Calculated properties

bare amorphous HfO2, surface Hf atom (bonded to 5 O, and to Cl of the adsorbate; 1.7 Å below the adsorbate-free surface's top heavy atom) beside reacted HCl (split into Cl (on Hf) and H (on O)), coverage 0.84 per nm²
functional: HSE06 ΔSCF on r2SCAN+rVV10 geometries
remark: its lab check passed, but had no case like this; one small patch, and a learned potential made the glass; its calibration, in a metal, may not carry over; other products may be lower; less sure for a transition metal in a compound
binding energy Eb of the hafnium 4f7/2 level with respect to the vacuum level of the surface without adsorbates (calibrated to one measured line): 22.09 eV